[DFT (PBEsol)] Ca2GeO4 (space group Fddd): electron effective mass = 0.42 m_0
[SevenNet-l3i5 (machine-learned potential)] Co2Ag2Cu (space group R3m): volume per atom = 14.1 Å³ per atom
[HSE06 hybrid DFT] Zr2Ta3Si4 (space group P21/c), (010) face, 6.8 Å thick film: computed energy gap = 0.00 eV
[HISS] Sb3AsS6 (space group Pmc21), sheet, 2 layers: computed energy gap = 1.62 eV
[DFT (PBEsol)] VRh4Pt4 (space group I4/mmm), (110) face, 5.8 Å thick film: γ_surf = 2.29 J m⁻²
[r2SCAN meta-GGA] CaNiGa4 (space group Pmma): a-axis length = 7.569 Å, unit-cell parameter b = 3.963 Å, c-axis length = 6.895 Å
[r2SCAN+rVV10] Y5AsSb4 (space group I4/mmm), (110) face, 12.1 Å thick film: electronic density of states near the Fermi level (within about 0.2 eV) = 0.089 states/eV per atom
[r2SCAN meta-GGA] RhNiSi3Ge (space group Pm): ΔH_f = -0.35 eV/atom
[r2SCAN meta-GGA] CdZn6S7 (space group R3m), Hg-on-Zn substitution (site 2 of 6), site fraction 1/18: substitutional energy = 1.62 eV
[TM] TbTlSe2 (space group R-3m): electronic density of states near the Fermi level (within about 0.2 eV) = 1.514 states/eV per atom, average band velocity magnitude at E_F = 0.499 10⁵ m/s, degree of spin polarisation around E_F = -97.44 %, largest on-site spin moment = 5.721 Bohr magnetons
[HSE06 hybrid DFT] YRhPt (space group Imma), neutral Y monovacancy, 36-atom supercell, elemental reference states (remark: doubtful: it includes the strain energy of another functional's geometry): E_f = 2.10 eV
[MS1] CsInBr3 (space group P-1) (remark: doubtful): harmonic average of the effective mass of holes over crystal directions = 2.356 m_0